Relaxed structures from a DFT study of Ti on Ge's site at the 90° Shockley partial in Ge (Fd-3m)

They can include metastable forms and reference structures, such as a clean host or a free molecule. Learned potentials proposed many of the starting structures, and made any amorphous part.

The defect in the dipole's cell (Ge575Ti, charge +2), relaxed in r2SCAN:
576
Lattice="19.6782 -19.7375 0.0104 21.9969 19.7375 -0.0297 0 0 16.0607" pbc="T T T"
Ge 20.497 -16.854 0.031
Ge 22.782 -16.02 0.024
Ge 15.718 -13.569 0.024
Ge 22.685 -13.559 0.014
Ge 18.04 -12.743 0.022
Ge 24.967 -12.698 0.007
Ge 11.007 -10.297 0.025
Ge 18.011 -10.271 0.013
Ge 24.936 -10.254 -0.002
Ge 20.334 -9.453 0.006
Ge 20.369 -6.985 0.004
Ge 15.728 -6.158 0.003
Ge 22.693 -6.163 -0.006
Ge 8.615 -6.145 0.016
Ge 36.306 -3.775 0.026
Ge 8.53 -3.668 0.007
Ge 15.833 -3.687 0.002
Ge 22.807 -3.697 -0.007
Ge 3.831 -2.879 0.034
Ge 18.205 -2.878 -0.004
Ge 31.796 -2.881 0.006
Ge 38.247 -0.461 0.033
Ge 18.526 -0.423 0.004
Ge 35.489 2.819 0.03
Ge 7.672 2.919 0.001
Ge 21.158 2.872 -0.007
Ge 14.36 3.02 0.014
Ge 30.632 3.587 0.027
Ge 23.505 3.699 -0.012
Ge 37.805 3.697 0.011
Ge 16.662 3.765 -0.002
Ge 30.652 6.088 0.014
Ge 16.723 6.204 0.001
Ge 23.616 6.163 -0.007
Ge 32.998 6.935 0.007
Ge 19.029 7.006 -0.006
Ge 25.957 6.971 -0.005
Ge 25.987 9.442 -0.002
Ge 19.049 9.458 0.002
Ge 14.454 10.258 0.018
Ge 21.354 10.279 -0.005
Ge 28.32 10.257 0.011
Ge 14.418 12.694 0.04
Ge 21.317 12.74 0.001
Ge 28.293 12.737 0.002
Ge 16.705 13.519 0.003
Ge 23.624 13.561 -0.002
Ge 23.522 16.024 0.004
Ge 18.889 16.82 0.014
Ge 3.492 -0.414 0.099
Ge 1.127 0.415 0.056
Ge 7.95 0.449 0.082
Ge 35.895 0.354 0.059
Ge 13.926 0.642 0.273
Ti 33.124 -0.78 0.44
Ge 11.605 0.649 1.308
Ge 11.042 3.002 1.843
Ge 12.197 -6.084 1.949
Ge 12.234 -3.578 1.88
Ge 28.977 -0.469 1.9
Ge 24.359 0.402 1.914
Ge 8.718 7.073 1.936
Ge 17.033 -16.846 2.041
Ge 19.334 -16.015 2.038
Ge 19.226 -13.553 2.027
Ge 26.122 -13.521 1.999
Ge 14.504 -12.789 2.032
Ge 21.531 -12.732 2.019
Ge 14.5 -10.293 2.017
Ge 21.495 -10.27 2.011
Ge 28.377 -10.238 1.974
Ge 16.837 -9.46 2.023
Ge 30.695 -9.48 1.991
Ge 9.839 -9.437 2.033
Ge 23.799 -9.439 2.007
Ge 30.684 -7.055 1.991
Ge 16.873 -6.979 2.022
Ge 23.831 -6.983 2.001
Ge 9.844 -6.927 2.02
Ge 19.216 -6.167 2.012
Ge 26.142 -6.17 1.987
Ge 32.954 -6.189 2.048
Ge 5.034 -3.689 2.046
Ge 19.329 -3.697 2.015
Ge 26.244 -3.714 1.983
Ge 21.678 -2.873 1.997
Ge 28.558 -2.91 2.007
Ge 35.213 -2.938 2.048
Ge 14.677 -2.816 1.987
Ge 21.982 -0.416 1.977
Ge 17.492 0.423 2.033
Ge 39.358 0.425 2.02
Ge 31.763 2.657 2.043
Ge 4.262 2.89 2.025
Ge 17.721 2.883 2.01
Ge 24.671 2.859 1.979
Ge 34.171 3.532 2.025
Ge 27.067 3.636 1.968
Ge 20.043 3.703 2.001
Ge 6.51 3.771 1.985
Ge 13.273 3.898 1.994
Ge 27.135 6.12 1.988
Ge 34.167 6.054 2.012
Ge 20.15 6.165 2.003
Ge 13.298 6.304 2.006
Ge 29.494 6.916 2.035
Ge 15.608 7.037 2.009
Ge 22.47 6.991 1.999
Ge 29.51 9.423 2.017
Ge 15.608 9.468 2.019
Ge 22.504 9.456 2.005
Ge 17.904 10.281 2.008
Ge 24.825 10.277 2.003
Ge 17.862 12.729 2.013
Ge 24.798 12.747 2.009
Ge 20.154 13.552 2.012
Ge 27.119 13.577 2.01
Ge 20.052 16.007 2.019
Ge 22.333 16.847 2.01
Ge 22.009 19.312 2.019
Ge 32.906 -3.724 2.076
Ge 7.357 -2.828 2.051
Ge 15.178 -0.383 2.084
Ge 4.668 0.436 2.104
Ge 34.835 -0.482 2.21
Ge 7.081 -0.356 2.207
Ge 31.405 0.138 2.215
Ge 11.739 -0.356 3.611
Ge 11.129 -2.765 3.914
Ge 25.408 -0.427 3.941
Ge 27.747 0.351 3.858
Ge 9.889 3.855 3.865
Ge 9.871 6.28 3.92
Ge 20.504 -16.846 4.048
Ge 22.788 -16.011 4.042
Ge 15.738 -13.557 4.036
Ge 22.684 -13.555 4.028
Ge 18.055 -12.735 4.034
Ge 24.974 -12.727 4.017
Ge 11.005 -10.306 4.034
Ge 18.022 -10.269 4.026
Ge 24.934 -10.28 4.011
Ge 20.342 -9.452 4.019
Ge 27.229 -9.464 3.99
Ge 13.331 -9.43 4.016
Ge 20.376 -6.988 4.014
Ge 27.232 -7.035 3.996
Ge 13.349 -6.924 3.991
Ge 29.542 -6.301 3.998
Ge 22.696 -6.161 4.006
Ge 8.683 -6.057 4.037
Ge 15.71 -6.131 4.027
Ge 29.576 -3.897 3.998
Ge 22.81 -3.7 3.999
Ge 15.788 -3.648 4.034
Ge 8.67 -3.534 4.032
Ge 3.804 -2.885 4.044
Ge 18.182 -2.863 4.023
Ge 25.134 -2.881 3.985
Ge 38.32 -0.427 4.049
Ge 1.139 0.424 4.04
Ge 20.878 0.415 4.017
Ge 28.19 2.788 4.001
Ge 14.294 2.909 3.978
Ge 21.172 2.873 4.003
Ge 35.517 2.875 4.026
Ge 7.62 3.02 4.02
Ge 16.606 3.712 4.011
Ge 23.521 3.694 3.985
Ge 37.834 3.717 4.017
Ge 16.7 6.168 4.014
Ge 23.628 6.165 3.999
Ge 32.997 6.921 4.019
Ge 19.01 6.983 4.008
Ge 25.972 6.975 3.991
Ge 12.161 7.075 4.009
Ge 19.039 9.439 4.011
Ge 12.149 9.497 4.01
Ge 26.006 9.457 4.003
Ge 14.455 10.279 4.017
Ge 21.344 10.268 4.013
Ge 28.343 10.292 4.013
Ge 14.428 12.717 4.031
Ge 21.309 12.729 4.019
Ge 28.34 12.791 4.012
Ge 16.718 13.529 4.029
Ge 23.613 13.553 4.014
Ge 23.504 16.015 4.018
Ge 18.905 16.841 4.031
Ge 36.326 -3.765 4.062
Ge 3.469 -0.42 4.053
Ge 18.506 -0.408 4.078
Ge 14.034 0.447 4.064
Ge 36.004 0.443 4.091
Ge 30.642 3.506 4.082
Ge 30.659 6.034 4.053
Ge 31.801 -2.987 4.165
Ge 8.043 0.631 4.309
Ge 31.281 -0.622 4.647
Ge 10.356 0.638 5.346
Ge 28.962 -0.632 5.713
Ge 10.922 2.981 5.873
Ge 19.223 -13.556 6.047
Ge 26.118 -13.508 6.04
Ge 14.55 -12.736 6.042
Ge 21.528 -12.737 6.039
Ge 14.523 -10.258 6.023
Ge 21.489 -10.276 6.03
Ge 28.381 -10.255 5.994
Ge 23.793 -9.453 6.017
Ge 30.683 -9.458 6.027
Ge 9.837 -9.446 6.041
Ge 16.855 -9.444 6.03
Ge 16.887 -6.973 6.024
Ge 23.816 -7.001 6.016
Ge 30.678 -7.036 6.028
Ge 9.843 -6.94 6.04
Ge 19.228 -6.164 6.02
Ge 26.122 -6.197 6.002
Ge 12.19 -6.092 6.014
Ge 26.194 -3.757 5.999
Ge 5.016 -3.707 6.041
Ge 19.344 -3.7 6.017
Ge 12.219 -3.588 5.988
Ge 28.498 -3.007 5.978
Ge 21.692 -2.872 6.007
Ge 7.32 -2.82 6.029
Ge 22.004 -0.418 6.009
Ge 24.346 0.416 5.969
Ge 39.426 0.431 6.047
Ge 4.264 2.902 6.041
Ge 17.708 2.875 6.02
Ge 24.649 2.872 5.999
Ge 13.233 3.743 5.995
Ge 20.039 3.696 6.007
Ge 27.024 3.673 5.984
Ge 6.519 3.792 6.049
Ge 27.118 6.146 6.004
Ge 34.228 6.149 6.029
Ge 13.266 6.191 6
Ge 20.147 6.161 6.014
Ge 29.475 6.94 6.026
Ge 8.73 7.048 5.955
Ge 15.571 7.002 6.015
Ge 22.471 6.981 6.007
Ge 15.587 9.449 6.023
Ge 22.503 9.447 6.016
Ge 29.503 9.436 6.02
Ge 17.896 10.25 6.019
Ge 24.825 10.264 6.012
Ge 17.869 12.696 6.023
Ge 24.793 12.734 6.018
Ge 20.154 13.55 6.027
Ge 27.11 13.562 6.017
Ge 20.06 16.01 6.037
Ge 22.345 16.849 6.033
Ge 22.081 19.323 6.045
Ge 17.027 -16.849 6.066
Ge 19.329 -16.019 6.059
Ge 32.979 -6.259 6.071
Ge 32.954 -3.838 6.121
Ge 35.177 -2.918 6.052
Ge 14.631 -2.815 6.066
Ge 6.797 -0.382 6.141
Ge 34.934 -0.446 6.063
Ge 4.491 0.431 6.09
Ge 17.321 0.428 6.087
Ge 31.997 2.787 6.111
Ge 34.314 3.675 6.055
Ge 14.896 -0.347 6.2
Ge 32.633 0.378 6.407
Ge 10.223 -0.39 7.626
Ge 27.941 0.346 7.799
Ge 10.853 -2.803 7.922
Ge 25.521 -0.429 7.929
Ge 9.889 3.839 7.913
Ge 22.69 -13.554 8.047
Ge 24.971 -12.692 8.039
Ge 18.015 -10.264 8.045
Ge 24.942 -10.247 8.03
Ge 13.341 -9.452 8.031
Ge 20.337 -9.448 8.037
Ge 27.245 -9.432 8.001
Ge 13.374 -6.964 8.005
Ge 20.37 -6.982 8.034
Ge 27.265 -6.99 8.011
Ge 15.727 -6.158 8.033
Ge 22.694 -6.161 8.023
Ge 29.572 -6.191 8.029
Ge 8.613 -6.144 8.045
Ge 36.323 -3.794 8.032
Ge 8.529 -3.667 8.037
Ge 15.833 -3.687 8.032
Ge 22.807 -3.696 8.021
Ge 29.606 -3.744 8.03
Ge 18.205 -2.877 8.024
Ge 25.139 -2.875 8.003
Ge 18.529 -0.423 8.028
Ge 38.341 -0.433 8.049
Ge 20.865 0.416 7.998
Ge 36.038 0.384 8.048
Ge 28.209 2.812 7.962
Ge 7.67 2.918 8.032
Ge 21.159 2.872 8.018
Ge 14.36 3.019 8.041
Ge 30.62 3.587 8.033
Ge 23.506 3.697 8.007
Ge 16.662 3.767 8.023
Ge 30.649 6.088 8.03
Ge 16.722 6.207 8.023
Ge 23.616 6.162 8.018
Ge 9.862 6.262 7.964
Ge 32.995 6.939 8.029
Ge 12.163 7.035 8.003
Ge 19.029 7.005 8.023
Ge 25.957 6.969 8.015
Ge 25.987 9.441 8.023
Ge 12.156 9.457 8.006
Ge 19.049 9.457 8.03
Ge 14.458 10.252 8.041
Ge 21.355 10.277 8.026
Ge 28.319 10.256 8.029
Ge 21.319 12.738 8.034
Ge 28.292 12.737 8.027
Ge 16.721 13.507 8.024
Ge 23.625 13.56 8.031
Ge 23.523 16.023 8.04
Ge 18.897 16.834 8.04
Ge 20.503 -16.85 8.071
Ge 22.787 -16.016 8.06
Ge 15.729 -13.559 8.057
Ge 18.048 -12.734 8.054
Ge 11.005 -10.294 8.054
Ge 3.832 -2.88 8.069
Ge 3.502 -0.414 8.148
Ge 1.146 0.419 8.122
Ge 7.945 0.448 8.115
Ge 35.521 2.825 8.067
Ge 37.824 3.711 8.052
Ge 14.432 12.685 8.068
Ge 31.916 -2.985 8.162
Ge 13.927 0.641 8.302
Ge 32.481 -0.644 8.687
Ge 11.606 0.647 9.336
Ge 34.752 -0.637 9.845
Ge 12.234 -3.577 9.91
Ge 28.777 -0.446 9.939
Ge 24.336 0.407 9.94
Ge 11.043 2.999 9.873
Ge 26.119 -13.526 10.031
Ge 14.495 -10.296 10.048
Ge 21.493 -10.272 10.042
Ge 28.371 -10.25 10.004
Ge 30.687 -9.499 10.021
Ge 23.797 -9.44 10.038
Ge 30.675 -7.081 10.02
Ge 23.826 -6.985 10.032
Ge 9.844 -6.925 10.049
Ge 19.213 -6.169 10.042
Ge 26.136 -6.169 10.018
Ge 12.197 -6.082 9.979
Ge 19.324 -3.699 10.043
Ge 26.231 -3.713 10.016
Ge 21.671 -2.874 10.024
Ge 28.543 -2.911 10.044
Ge 14.678 -2.814 10.017
Ge 21.967 -0.416 10.004
Ge 17.722 2.885 10.037
Ge 24.658 2.862 10.006
Ge 27.048 3.648 9.993
Ge 20.045 3.703 10.03
Ge 6.509 3.767 10.019
Ge 13.274 3.895 10.023
Ge 27.128 6.13 10.014
Ge 34.152 6.054 10.036
Ge 20.15 6.165 10.032
Ge 13.299 6.3 10.034
Ge 29.484 6.935 10.047
Ge 15.611 7.028 10.035
Ge 22.471 6.988 10.028
Ge 8.714 7.064 9.966
Ge 29.505 9.435 10.037
Ge 15.613 9.455 10.042
Ge 22.504 9.454 10.036
Ge 17.906 10.277 10.039
Ge 24.826 10.273 10.032
Ge 17.865 12.725 10.045
Ge 24.799 12.743 10.041
Ge 20.154 13.553 10.043
Ge 27.12 13.573 10.04
Ge 20.046 16.009 10.048
Ge 22.329 16.845 10.046
Ge 17.032 -16.856 10.082
Ge 19.331 -16.019 10.076
Ge 19.223 -13.557 10.06
Ge 14.496 -12.794 10.061
Ge 21.528 -12.734 10.051
Ge 16.833 -9.463 10.053
Ge 9.837 -9.434 10.06
Ge 16.869 -6.981 10.053
Ge 32.965 -6.292 10.11
Ge 5.035 -3.693 10.079
Ge 35.212 -3.025 10.058
Ge 7.357 -2.829 10.084
Ge 15.182 -0.382 10.113
Ge 4.67 0.434 10.15
Ge 17.497 0.425 10.06
Ge 39.337 0.413 10.092
Ge 31.696 2.771 10.112
Ge 4.262 2.887 10.06
Ge 34.159 3.53 10.05
Ge 21.997 19.309 10.079
Ge 32.948 -3.87 10.168
Ge 7.082 -0.358 10.244
Ge 31.064 0.366 10.368
Ge 11.743 -0.356 11.64
Ge 11.131 -2.765 11.945
Ge 27.649 0.384 11.928
Ge 9.889 3.849 11.895
Ge 24.971 -12.732 12.048
Ge 24.93 -10.284 12.041
Ge 20.331 -9.463 12.049
Ge 27.225 -9.469 12.019
Ge 13.33 -9.428 12.046
Ge 20.367 -6.997 12.044
Ge 27.225 -7.039 12.024
Ge 13.349 -6.923 12.021
Ge 29.536 -6.311 12.021
Ge 22.685 -6.168 12.036
Ge 29.566 -3.903 12.027
Ge 22.792 -3.706 12.029
Ge 25.11 -2.883 12.014
Ge 25.34 -0.423 11.989
Ge 38.116 -0.447 12.044
Ge 35.67 0.337 11.99
Ge 28.148 2.818 12.04
Ge 35.456 2.821 12.048
Ge 14.296 2.909 12.009
Ge 21.17 2.873 12.036
Ge 16.609 3.711 12.042
Ge 23.519 3.695 12.02
Ge 37.788 3.675 12.043
Ge 16.701 6.167 12.045
Ge 23.627 6.165 12.031
Ge 9.869 6.273 11.95
Ge 32.989 6.928 12.048
Ge 19.011 6.984 12.04
Ge 25.971 6.976 12.025
Ge 12.16 7.063 12.038
Ge 19.037 9.44 12.045
Ge 12.149 9.481 12.039
Ge 26.006 9.458 12.035
Ge 21.343 10.267 12.044
Ge 28.343 10.292 12.044
Ge 28.341 12.789 12.042
Ge 23.611 13.55 12.047
Ge 20.501 -16.852 12.083
Ge 22.785 -16.015 12.075
Ge 15.71 -13.589 12.065
Ge 22.68 -13.56 12.059
Ge 18.033 -12.756 12.063
Ge 11.003 -10.301 12.064
Ge 18.01 -10.285 12.056
Ge 8.684 -6.058 12.069
Ge 15.709 -6.13 12.058
Ge 36.319 -3.776 12.093
Ge 15.788 -3.647 12.064
Ge 8.672 -3.536 12.063
Ge 3.801 -2.89 12.078
Ge 18.182 -2.862 12.053
Ge 3.459 -0.425 12.095
Ge 18.506 -0.406 12.111
Ge 1.123 0.418 12.09
Ge 14.038 0.446 12.093
Ge 20.879 0.415 12.054
Ge 7.622 3.015 12.051
Ge 30.574 3.614 12.121
Ge 30.63 6.105 12.086
Ge 14.466 10.228 12.056
Ge 14.446 12.646 12.077
Ge 21.306 12.729 12.05
Ge 16.713 13.516 12.063
Ge 23.501 16.012 12.05
Ge 18.887 16.843 12.057
Ge 31.802 -3.014 12.186
Ge 8.05 0.627 12.341
Ge 31.204 -0.653 12.63
Ge 10.362 0.637 13.377
Ge 28.903 -0.654 13.725
Ge 10.924 2.98 13.904
Ge 28.374 -10.267 14.022
Ge 23.784 -9.463 14.047
Ge 30.665 -7.062 14.049
Ge 23.804 -7.012 14.044
Ge 26.108 -6.21 14.029
Ge 12.191 -6.091 14.045
Ge 26.163 -3.772 14.024
Ge 19.34 -3.702 14.049
Ge 12.221 -3.587 14.019
Ge 28.462 -3.032 13.998
Ge 21.687 -2.874 14.042
Ge 24.333 0.419 14.033
Ge 24.641 2.874 14.04
Ge 13.235 3.742 14.026
Ge 20.04 3.695 14.041
Ge 27.013 3.681 14.04
Ge 13.267 6.189 14.033
Ge 20.148 6.161 14.046
Ge 27.115 6.152 14.045
Ge 8.727 7.039 13.984
Ge 22.472 6.98 14.041
Ge 22.503 9.447 14.048
Ge 24.826 10.262 14.046
Ge 24.793 12.732 14.049
Ge 27.112 13.558 14.049
Ge 16.997 -16.867 14.088
Ge 19.307 -16.035 14.085
Ge 19.208 -13.571 14.075
Ge 26.115 -13.514 14.07
Ge 14.537 -12.746 14.069
Ge 21.516 -12.748 14.068
Ge 14.518 -10.265 14.052
Ge 21.48 -10.287 14.06
Ge 30.676 -9.479 14.052
Ge 9.837 -9.445 14.075
Ge 16.85 -9.45 14.06
Ge 16.884 -6.977 14.054
Ge 9.844 -6.939 14.072
Ge 32.968 -6.31 14.082
Ge 19.225 -6.168 14.051
Ge 5.018 -3.711 14.072
Ge 35.14 -2.96 14.092
Ge 7.321 -2.823 14.06
Ge 14.633 -2.814 14.097
Ge 34.722 -0.496 14.131
Ge 21.995 -0.419 14.055
Ge 4.5 0.429 14.117
Ge 17.323 0.429 14.121
Ge 39.283 0.4 14.05
Ge 4.265 2.898 14.07
Ge 17.708 2.876 14.053
Ge 31.928 2.859 14.094
Ge 34.279 3.662 14.073
Ge 6.519 3.788 14.079
Ge 34.213 6.141 14.058
Ge 15.575 6.99 14.054
Ge 29.467 6.96 14.079
Ge 15.591 9.433 14.07
Ge 29.499 9.449 14.061
Ge 17.893 10.252 14.055
Ge 17.86 12.701 14.063
Ge 20.146 13.552 14.057
Ge 20.05 16.013 14.062
Ge 22.335 16.849 14.061
Ge 21.995 19.315 14.064
Ge 32.92 -3.901 14.154
Ge 6.803 -0.384 14.17
Ge 14.897 -0.346 14.232
Ge 32.288 0.436 14.481
Ge 10.227 -0.391 15.657
Ge 27.997 0.324 15.863
Ge 9.89 3.841 15.944
Ge 27.238 -9.443 16.029
Ge 13.375 -6.965 16.036
Ge 27.25 -7.005 16.037
Ge 29.558 -6.224 16.05
Ge 29.563 -3.791 16.044
Ge 25.14 -2.875 16.037
Ge 10.854 -2.803 15.952
Ge 25.554 -0.431 15.972
Ge 20.861 0.417 16.04
Ge 28.226 2.8 15.998
Ge 9.862 6.264 15.994
Ge 12.163 7.037 16.035
Ge 12.154 9.459 16.038
Ge 13.341 -9.453 16.062
